intermetallic SrY2Ga6 (P6/mmm) / r²SCAN / Im ε_inter at ħω = 3 eV: 12 / Im ε_inter at ħω = 5 eV: 8.2